Simulation summary

Task: estimate the HSE06-D3(BJ)//r²SCAN+rVV10 result for the reaction O-H* + Ni(EtCp)2 → O-Ni(EtCp)* + EtCpH (first ligand exchange) on α-cristobalite SiO2(101) with 4.9 single silanols per nm² (1.63 nm² cell) (remark: r2SCAN+rVV10 missed its lab check on barriers; a higher saddle may lie on the way).
Answer: activation barrier (from the adsorbed state) 0.95 eV, transition-state energy (relative to the separated reactants) 0.05 eV, reverse barrier (from the adsorbed products) 0.49 eV and overall barrier (largest rise from any state to a later one, desorption included) 1.04 eV